With PET-MAD-S 1.6 (machine-learned potential), we obtain for Na6ZnSn2 [C2/m, No. 12] a formation energy from the elements of -0.23 eV/atom.